First-principles data

Task: estimate the HSEsol result for a free-standing 2D crystal of SrO$_{4}$Cl$_{2}$ (space group Ccce, No. 68) (2 layers).
Answer: calculated band gap 4.5 eV

Task: estimate the r2SCAN result for CdAg$_{2}$GeSe$_{3}$Te(010) (space group Cm, No. 8) (8.4 Å film).
Answer: calculated band gap 1.4 eV

Q: What does HSE06 give for BiPd$_{3}$Hf$_{3}$Sb$_{2}$ (space group P$\bar{6}$2m, No. 189)?
A: The calculated band gap is 0.0 eV.

Q: What does HSE06 give for NiZr$_{2}$P$_{2}$(10$\bar{1}$0) (space group P6$_{3}$/mmc, No. 194) (9.7 Å film)?
A: The calculated band gap is 0.0 eV.

Q: What does EV93 give for BeSnPbSe$_{3}$ (space group P2$_{1}$/m, No. 11)?
A: The calculated band gap is 0.4 eV.

Q: What does HSEsol give for AlAuCa (space group P4/nmm, No. 129)?
A: The calculated band gap is 0.0 eV.

Q: What does HSEsol give for Al$_{2}$ZnW(100) (space group I$\bar{4}$m2, No. 119) (7.4 Å film)?
A: The calculated band gap is 0.0 eV.

Task: estimate the optB86b-vdW result for Pd$_{6}$ScMg (space group P4/mmm, No. 123).
Answer: calculated band gap 0.0 eV